{"formula": "threefold-coordinated Ge atom with one dangling bond and three Ge neighbours, near the interface between GeO₂ and Ge(001) (model no. 2)", "case": "distance from interface 2 into the Ge: 0.0 Å", "xc": "TASK", "remark": "one site in one model; one charge is only metastable; the same calculation in HSE06 failed its lab check on Si and SiC", "(+1/0) charge transition level above the Ge VBM [eV]": -0.67, "(0/-1) charge transition level above the Ge VBM [eV]": -0.11}
{"formula": "O vacancy close to the Ge(001)/Al₂O₃ interface", "case": "Al₂O₃ on the top face of Ge(001), site bonded to 3 Al in the amorphous Al₂O₃, 3.5 Å from interface 1", "xc": "HSE06", "remark": "one site in one model; one charge is only metastable; includes a wider rearrangement of the stack; not converged with the cell's size; a lower structure may be missing; this method missed its lab check", "(+2/+1) charge transition level above the Ge VBM [eV]": 2.40, "EC − Et (+2/+1, Ge) [eV]": -1.73, "defect level (+2/+1) above EV of a-Al₂O₃ [eV]": 4.67, "EC − Et (+2/+1, a-Al₂O₃) [eV]": 0.77, "(+2/0) charge transition level above the Ge VBM [eV]": 1.50, "EC − Et (+2/0, Ge) [eV]": -0.83}
{"formula": "a Ge dangling bond (backed by three Ge) near the interface of HfO2 on Ge(001)", "case": "0.4 Å into the Ge from interface 1, the upper (001) face of Ge against HfO2", "xc": "TASK", "remark": "one site in one model; one charge is only metastable; a nearby site is lower; a lower state of another sort isn't counted; the same calculation in HSE06 failed its lab check on Si and SiC", "(+1/0) charge transition level above the Ge VBM [eV]": -0.35}